Computed values

With RPBE, we obtain for diffusion of the Si self-interstitial along the coincidence interface of B20 CoSi(001) with bcc Ta(110) (matched at 6:15 surface cells, rotated by 1°, Ta strained by 2.7% and -3.2%) (remark: the same calculation in r2SCAN missed its lab check; an idealized interface; not relaxed in its magnetic state; the defect's lowest form includes an antisite, and might come apart; the interface was relaxed in a higher electronic state) a migration barrier in the easiest direction minus the bulk's of 0.85 eV and a migration barrier in the easiest direction minus the bulk's, plus the segregation energy of -3.36 eV.